formula; space group; system; method; calculated bandgap energy [eV]
hexagonal Au2SnBi; #187; -; r2SCAN+SOC; 0.00
SnGe2Si2; C2/m; (100) surface, 10.1 Å film, hydrogen-capped; N12; 0.84